Simulation summary

We ran r2SCAN-D4/SMD//B3LYP-D4 on the scission of the Si-N bond of Si(NH2)2F-NHSiH3 (a Si3N4 model cluster) by H2F3⁻ in aqueous solution (3 extra explicit H2O, [etchant] = 1 M, associative pathway) (remark: this method missed its lab check; the change with temperature is unreliable; probably overstates the barrier, as another protonated group would leave first; ωB97M-V's Si-N barriers are far below those from measured etch rates) and found that its log10 k (Eyring, per bond, k in s⁻¹, 80 °C, 1 M etchant) is 6.7.
When the Ru monomer on Ta(110) with a quarter of the first-layer atoms replaced by Ni is calculated with RPBE (remark: the same calculation in r2SCAN+rVV10 missed its lab check on metal adatoms; the added element's arrangement is assumed), the energy change on adsorbing an isolated atom on the surface (negative if bound) is -6.015 eV.
We ran HSE06 on r2SCAN geometries on an In atom (neighbours O at 2.05, 2.11, 2.16 and 2.28 Å; H at 1.88 Å; nearest metal In at 3.10 Å; 1.88 Å from the defect) at an O vacancy holding one H (charge +1; as H on metal; the missing O was bonded to 4 In; nearest metals In at 2.2 Å, In at 2.2 Å, In at 2.4 Å, In at 2.6 Å and In at 3.6 Å) in amorphous In2O3 (a-In2O3) (remark: such values missed their lab check, which had only other elements; a learned potential made the glass; includes a lasting rearrangement of the glass) and found that its ¹¹⁵In quadrupolar coupling constant C_Q is -209 MHz and its asymmetry η_Q of the quadrupole coupling tensor is 0.46.
When polar orthorhombic (Pca21) HfO2 with Zr on 75% of the cation sites, with the dopants filling adjacent cation planes in turn, normal to the polar phase's c axis (stress-free, Zr24Hf8O64 cell, uniform polarization reversal through the tetragonal structure) is calculated with r2SCAN+rVV10 (remark: this method missed its lab check; real films switch at far lower fields), the intrinsic coercive field from max. dE/dP along the path, forward switching is 12.8 MV/cm and the backward intrinsic coercive field (maximum-slope estimate from the switching path) is 12.9 MV/cm.
We ran r2SCAN+rVV10 on monoclinic (P21/c) HfO2 with Al on 6.25% of the cation sites and Ta on 6.25% of the cation sites (clamped to the polar phase's (001) plane at +2% biaxial strain, in its own lowest orientation, one quasi-random Hf28Al2Ta2O64 cell) and found that its effective coordination of O atoms is 3.3 and its average bond length of O is 2.103 Å.
When an O atom (bonded to 3 Ti at 2.19 to 2.21 Å and 2 Zr at 2.32 to 2.39 Å; 3.0 Å from the defect's centre; 1.4 Å outside the electrode's outer plane that the polarization points away from) at C on O's site (1.4 Å outside the electrode's outer plane that the polarization points away from) in a stack of orthorhombic-phase Hf0.5Zr0.5O2 with TiN(111) top and bottom electrodes and 5.6 O atoms added per nm² is calculated with r2SCAN ΔSCF (remark: atoms' shifts narrowly missed their lab check; one small model of the interface; the oxide has a head-to-head domain wall), the ΔBE (O 1s, same atom, with defect minus without) is -0.19 eV.
We ran rev-vdW-DF2 on Mo(NH2)F5 bound to the (001) face of β-Mo2N terminated by both molybdenum and nitrogen and found that its shortest molybdenum-molybdenum bond from adsorbate to surface is 3.12 Å, its d_min(F–Mo), adsorbate F to surface Mo is 2.03 Å, its d_min(N–Mo), adsorbate N to surface Mo is 2.16 Å, its largest Mo-F bond length inside the adsorbate is 2.13 Å, its Mo–N bond length in the adsorbate is 2.08 Å and its N–H bond length in the adsorbate is 1.03 Å.
We ran rev-vdW-DF2 on an ordered monolayer of the phosphonic acid C12H27O3P (R-PO(OH)2 → RPO3* + H2, R = dodecyl) on pristine Co(0001) (1-molecule cell, 3.81 molecules/nm²) (remark: not checked against measurements) and found that its energy of reaction per attached molecule starting from the unfunctionalised substrate and the gas (negative if downhill) is -1.82 eV, its areal reaction energy ΔE/A (uncoated surface and gas as reference, ΔE < 0 favorable) is -6.9 eV/nm² and its Φ_bare is 5.22 eV.
We ran DFT-PBEsol on the junction of (110)-oriented bcc molybdenum and (111)-oriented fcc copper with 7.8 atoms of oxygen per nm² between them (bottom layer named first, 11:14 surface-cell coincidence, residual strain ≤ 1.7%, close-packed rows at 4° to those of the preceding crystal) (remark: the same calculation in r2SCAN missed its lab check; an idealized interface) and found that its lowest work of separation over all cuts is 1.91 J/m².
When a single Cu adatom on Ru(0001) with W in a quarter of its top layer is calculated with r2SCAN+rVV10 (remark: this method missed its lab check on metal adatoms; the added element's arrangement is assumed), the energy change on adsorbing an isolated atom on the surface (negative if bound) is -3.771 eV.
We ran scalar-relativistic r2SCAN on the isolated neutral I–Lu diatomic system (state: lowest found, ratio: interaction energy / unscreened nuclear repulsion energy) (remark: not checked against measurements) and found that its φ(r = 0.9 Å) is 0.00749, its φ(r = 1 Å) is 0.00537, its φ(r = 1.1 Å) is 0.00389, its φ(r = 1.2 Å) is 0.00283, its φ(r = 1.3 Å) is 0.00206 and its φ(r = 1.4 Å) is 0.00152.
When Ge(NMe2)4 adsorbed on bare Cu(111) (coverage 1.14 per nm², intact) is calculated with r2SCAN+rVV10, the d_min(N_ads-Cu_surf) is 2.29 Å, the largest change in germanium-nitrogen bond length on adsorption is 0.077 Å, the largest change in carbon-nitrogen bond length on adsorption is 0.034 Å and the largest change in carbon-hydrogen bond length on adsorption is -0.012 Å.